Crystal & Symmetry & System & Theory & Result \\
\hline
PdIn2 & Fm-3m, No. 225 & - & r²SCAN & density 8.54 g/cm^3; formation energy with respect to competing phases 9 meV per atom; cohesive energy per atom 3.45 eV per atom; density of states at the Fermi level 0.37 per eV per atom \\
Mg3Al2Se6 & R-3m, No. 166 & - & the RPA on formation and cohesion (on r2SCAN's orbitals) & formation energy in the random phase approximation -1.32 eV per atom; cohesive energy in the random-phase approximation 3.57 eV per atom \\
Rb3BS3 & P21/c & - & HSE & theoretical minimum vertical gap between the valence and conduction bands 3.67 eV \\
Mg2ZnAs2 & P3m1 & (11-20) surface & r²SCAN & surface formation energy 0.76 J m⁻² \\
orthorhombic LaYO3 & Pnma, No. 62 & - & r2SCAN+U & incompressibility 144 GPa \\
Cu3MoTe4 & P-43m, No. 215 & - & PBEsol+DMFT at 600 K with a fixed double counting, paramagnetic & gap in the paramagnetic DMFT spectral function 0.0 eV; m*/m_band (DMFT) 1.24; DMFT electronic specific heat coefficient per formula unit 22.7 mJ/(mol K²); max. local √⟨m_z²⟩ (DMFT) 1.88 μB; largest long-lived local moment along one axis in paramagnetic DMFT 0.60 μB \\
Zr2ReIn & Fm-3m, No. 225 & (331) slab & r²SCAN & electron work function 4.00 eV \\
SbP3O9 & Cc & - & HSE & theoretical minimum vertical gap between the valence and conduction bands 6.12 eV \\
CaAl2O4 & P21/m, No. 11 & - & HSE & theoretical minimum vertical gap between the valence and conduction bands 6.95 eV \\
Li3N & P6/mmm & - & AFQMC on cohesion (against r2SCAN) & change in cohesive energy on going from DFT to auxiliary-field QMC 0.07 eV per atom \\
ScAu2 & I4/mmm, No. 139 & (211) slab & r²SCAN & surface formation energy 1.49 J m⁻² \\
ordered GaSb0.875P0.125 & F-43m, No. 216 & (311) slab & r²SCAN & surface formation energy 0.61 J m⁻² \\